| crystal | symmetry | case | method | ionization potential [eV] |
|---|---|---|---|---|
| K3Cl2I | P-3m1 | (11-20) surface, 6.9 Å film | DFT-LDA | 5.30 |